Calculated properties

Crystal & Space group & Theory & Remark & Bulk over shear modulus & Longitudinal sound speed [km/s] & Transverse sound speed [km/s] & Mean sound speed [km/s] & Debye temperature [K] & Minimum lattice thermal conductivity [W/(m K)] \\
\hline
HfTiAg & P4/nmm & r²SCAN & metallic, and in good metals electrons carry most of the heat & 2.24 & 4.38 & 2.32 & 2.59 & 291 & 0.71 \\